Task: estimate the r2SCAN+rVV10 result for monoclinic Sr₃YO₄ (space group C2/m).
Answer: 633 nm reflectivity contrast between light polarizations 7 points, imaginary part of the interband dielectric function averaged over 800–2500 nm 2.0, average C_abs/V of a small sphere in water (λ = 700–1350 nm) 55.3 μm² per μm³ and average C_abs/V of a small sphere in water (λ = 400–700 nm) 4.7 μm² per μm³

Q: What does r2SCANh, of the electrons alone, at long wavelengths give for rhombohedral sodium niobium oxide (NaNbO₃) (space group R-3c)?
A: The double refraction is 0.357 and the index of refraction is 1.888.

Task: estimate the HSE06 result for triclinic Pb₇Bi₄Te₁₃ (space group P-1).
Answer: calculated E_g (direct) 1.03 eV

Task: estimate the PBEsol result for tetragonal PbLuMn₂Te₈ (space group P4mm) (wavelength: 633, thickness: 10).
Answer: lowest principal plasma energy 0.38 eV, ω_p,mid/ω_p,max (principal values) 1, power reflection coefficient at 633 nm 35 %, plasmonic figure of merit −ε′/ε″ at 633 nm 0.00, CIELAB lightness 67 and CIE a* 0.00